crystal, space group, case, functional, remark, result
HfV3Pt4, "I4mm, no. 107", -, OFR2, -, electronic density of states near the Fermi level (within about 0.4 eV) 0.824 states/eV per atom
ordered Ta0.5Nb0.5PtS3Se, "Cm, no. 8", -, rVV10, -, electronic density of states near the Fermi level (within about 0.4 eV) 0.420 states/eV per atom; shear modulus (VRH average) 29.07 GPa; VRH Young's modulus 72.84 GPa; highest Γ-point phonon frequency of the simulation cell 386.1 1/cm; mixing enthalpy with respect to Pm NbPtS3Se and Pm TaPtS3Se -0.301 meV atom⁻¹; Poisson's ratio (Hill) 0.253
Ca2CoPt3, "C2/m, no. 12", -, optB88-vdW, -, electronic density of states near the Fermi level (within about 0.4 eV) 0.783 states/eV per atom; maximum local spin moment 1.202 μB
NbAuAl, "Cmcm, no. 63", -, PBEsol, -, electronic density of states near the Fermi level (within about 0.4 eV) 0.719 states/eV per atom
Sc6Bi2SbS3, "C2/m, no. 12", -, HISS, -, electronic density of states near the Fermi level (within about 0.4 eV) 0.356 states/eV per atom
Mg6Zr2NbPb3, "C2/m, no. 12", -, HSE06, -, electronic density of states near the Fermi level (within about 0.4 eV) 0.398 states/eV per atom
Ca3La3AlGa2Si3, C2, -, PBEsol, -, electronic density of states near the Fermi level (within about 0.4 eV) 0.578 states/eV per atom; shear modulus (VRH average) 34.58 GPa; VRH Young's modulus 86.11 GPa; highest Γ-point phonon frequency of the simulation cell 336.9 1/cm; mixing enthalpy with respect to Amm2 CaLaGaSi and Amm2 CaLaAlSi 0.953 meV atom⁻¹; Poisson's ratio (Hill) 0.245
WC-type niobium mononitride, -, -, OFR2, -, electronic density of states near the Fermi level (within about 0.4 eV) 0.140 states/eV per atom
ZrTi4HfN6, "P3m1, no. 156", -, r2SCAN+SOC, -, electronic density of states near the Fermi level (within about 0.4 eV) 0.381 states/eV per atom
LaHgHfBi3, "P21/m, no. 11", -, HSE06, -, electronic density of states near the Fermi level (within about 0.4 eV) 0.311 states/eV per atom
YRhNiIn, "Imm2, no. 44", -, HSE06, doubtful: it relaxed to a cell whose proportions differ from the given one's by over 8%, electronic density of states near the Fermi level (within about 0.4 eV) 0.483 states/eV per atom
ordered Mg0.5Zn0.5Hf1.25Zr0.75, "Imm2, no. 44", -, HSE06, -, electronic density of states near the Fermi level (within about 0.4 eV) 0.571 states/eV per atom
RuNi3Si8, "Pm-3m, no. 221", (001) plane strained biaxially by +0.8%, WC, -, electronic density of states near the Fermi level (within about 0.4 eV) 0.243 states/eV per atom
LaThSe4Cl4, "C2, no. 5", -, rev-vdW-DF2, -, electronic density of states near the Fermi level (within about 0.4 eV) 0.132 states/eV per atom
MoNb2Al9, Fmmm, -, r2SCAN, -, electronic density of states near the Fermi level (within about 0.4 eV) 0.305 states/eV per atom
SnGe4, C2/m, -, SCAN, -, electronic density of states near the Fermi level (within about 0.4 eV) 0.051 states/eV per atom
copper indium telluride, "Cm, no. 8", -, PBEsol, -, electronic density of states near the Fermi level (within about 0.4 eV) 0.151 states/eV per atom; highest Γ-point phonon frequency of the simulation cell 188.7 1/cm
V2RhPt, "P4/mmm, no. 123", -, HSE06, -, electronic density of states near the Fermi level (within about 0.4 eV) 0.630 states/eV per atom
ordered Mo0.5W0.5V4, "P-1, no. 2", -, HSE12s, -, electronic density of states near the Fermi level (within about 0.4 eV) 0.954 states/eV per atom; mixing enthalpy with respect to I4/m MoV4 and I4/m WV4 5.280 meV atom⁻¹
Pb3GeO8, P-4m2, -, PBEsol, -, electronic density of states near the Fermi level (within about 0.4 eV) 0.114 states/eV per atom
MgCu4P2, "P42/mnm, no. 136", "-2.4% equibiaxial strain in (001), other strain components zero", HSE03, -, electronic density of states near the Fermi level (within about 0.4 eV) 0.091 states/eV per atom; strain-induced change in total energy 12.15 meV atom⁻¹; mean in-plane normal stress in the tension-positive convention -6.223 GPa
IrInO4, "I41md, no. 109", in the unit cell of IrAlO4, rMS-RPBEl, -, electronic density of states near the Fermi level (within about 0.4 eV) 0.450 states/eV per atom
TaWMo2S8, P3m1, -, LDA, -, electronic density of states near the Fermi level (within about 0.4 eV) 0.185 states/eV per atom
Al3N2As, "P63mc, no. 186", in the unit cell of Ga3N2As, r2SCAN+rVV10, -, electronic density of states near the Fermi level (within about 0.4 eV) 0.085 states/eV per atom
Nb8AgPd3, "C2/m, no. 12", -, r2SCAN, -, electronic density of states near the Fermi level (within about 0.4 eV) 0.688 states/eV per atom; highest Γ-point phonon frequency of the simulation cell 245.5 1/cm; mixing enthalpy with respect to Fmmm Nb2Pd and Fmmm Nb2Ag -0.487 meV atom⁻¹
MgHg3Ir2Cu6, R3m, -, r2SCAN, -, electronic density of states near the Fermi level (within about 0.4 eV) 0.393 states/eV per atom; highest Γ-point phonon frequency of the simulation cell 305.4 1/cm; mixing enthalpy with respect to R-3m Mg2IrCu3 and R-3m Hg2IrCu3 -20.41 meV atom⁻¹
MgMoSe4, "P2/c, no. 13", -, r2SCAN, -, electronic density of states near the Fermi level (within about 0.4 eV) 0.366 states/eV per atom
Nb10MnRe, "I4/mmm, no. 139", -, LDA, -, electronic density of states near the Fermi level (within about 0.4 eV) 0.917 states/eV per atom
LiNi2As2, "Fmmm, no. 69", -, LDA, -, electronic density of states near the Fermi level (within about 0.4 eV) 0.564 states/eV per atom
LaCo3B2, "P6/mmm, no. 191", -, HSE06, -, electronic density of states near the Fermi level (within about 0.4 eV) 0.312 states/eV per atom; highest Γ-point phonon frequency of the simulation cell 658.2 1/cm
CuAgBr2Cl2, C2, -, LDA, not the ground state, electronic density of states near the Fermi level (within about 0.4 eV) 0.819 states/eV per atom; maximum local spin moment 0.000 μB
Pd3In, "R-3m, no. 166", -, PBEsol, -, electronic density of states near the Fermi level (within about 0.4 eV) 0.786 states/eV per atom